Computed values

Q: What does PBEsol give for a neutral N vacancy (site 2 of 2) in β-Si3N4 [P63/m] (28-atom cell)?
A: The total spin moment ms of the cell is 1 μ_B and the maximum local spin moment is 0.049 μ_B.

Task: estimate the LAK result for an atomically thin sheet of GeCrTe3.
Answer: maximum local spin moment 3.242 μ_B

Task: estimate the HSE06@PBE result for N substituting for O (site 1 of 2) in Rb3NbO8 [I-42m] (1 in 16).
Answer: computed width of the largest electronic gap close to EF 3.232 eV, computed energy of the lowest unoccupied state relative to the highest occupied state 3.232 eV, total spin moment ms of the cell 1 μ_B and maximum local spin moment 0.249 μ_B

Q: What does optB88-vdW give for an atomically thin sheet of Sn2SSe3 [Pc] (number of layers: 1)?
A: The directionally averaged hole effective mass (harmonic mean) is 0.409 m_e.

Task: estimate the GW (G₀W₀@PBE) result for Hf2ZrTiO8 [I-4].
Answer: computed bandgap energy 5.4 eV

Q: What does rev-vdW-DF2 give for W3MoS4TeSe3 [Pm]?
A: The average volume per atom is 20 Å3/atom.

Q: What does PBEsol give for a (110)-oriented BaWO4 surface [I41/amd] (11.3 Å thick layer)?
A: The E_vac − E_VBM is 7.2 eV.

Q: What does HSE03 give for a (11-20)-oriented ScAlCTe surface [R3m] (15.2 Å thick layer)?
A: The computed bandgap energy is 0.9 eV.

Task: estimate the PBE+D3(BJ) result for a thin film exposing the (110) face of InAs (about 9 Å thick, with antimony in place of the outermost arsenic).
Answer: conduction band minimum below the vacuum level 3.8 eV

Q: What does rev-vdW-DF2 give for a (001)-oriented Zr2N surface [P42/mnm] (8.2 Å thick layer)?
A: The surface energy is 2.4 J m-2.

Task: estimate the LAK result for Na2Mg2SbP [Cm] (remark: doubtful: it includes the strain energy of another functional's geometry).
Answer: heat of formation -0.5 eV atom⁻¹

Task: estimate the PBEsol result for the (010) face of sanmartinite (ZnWO4) (17.5 Å thick layer).
Answer: computed direct gap Eg,dir 2.820 eV